formula & case & functional & shortest bond length Al-Ni [Å] & longest bond length Al-Ni [Å] & shortest bond length Al-Al [Å] & longest bond length Al-Al [Å] & bond length Al-N (to the adsorbate) [Å] \\
\hline
bare NiAl(110) surface & surface Al atom (bonded to 6 Ni and 2 Al, and to N of the adsorbate; 0.4 Å above the adsorbate-free surface's top heavy atom; one of 2 alike) beside intact adsorbed Ti(NMe2)4, areal coverage of 1.08 per square nanometer & r2SCAN+rVV10 & 2.51 & 2.81 & 2.88 & 2.90 & 1.99 \\